With revPBE, we obtain for a two-dimensional crystal of CrCl3 an electron affinity of 4.82 eV.
Calculations on a two-dimensional crystal of ordered MoS0.5Se1.5 with DFT-LDA (remark: doubtful) yield an electron affinity of 3.91 eV.
Calculations on a two-dimensional crystal of ordered BiBr1.5I1.5 (+4.8% uniaxial strain in its plane, at right angles to a shortest lattice vector, other dimensions held) with GGA-PBE (remark: doubtful) yield an electron affinity of 4.22 eV.
Calculations on a sheet of AgCrP2Se6 (+3.6% uniaxial strain in its plane, at right angles to a shortest lattice vector) with DFT-LDA yield an electron affinity of 4.70 eV.
With HSE06@PBE, we obtain for a sheet of Sn2GeCdO4 (on the lattice of Sn2GeZnO4) (remark: doubtful) an electron affinity of 3.01 eV.
Calculations on a sheet of VCrCl6 (+1% uniaxial strain in its plane, at right angles to a shortest lattice vector) with r2SCAN meta-GGA yield an electron affinity of 5.76 eV.
Calculations on a two-dimensional crystal of ordered W0.5Mo0.5Se2 (-1.6% biaxial strain in its plane) with GGA-PBE yield an electron affinity of 3.66 eV.
With PBE0@PBE, we obtain for a two-dimensional crystal of ordered Hf0.5Zr0.5Se2 an electron affinity of 4.43 eV.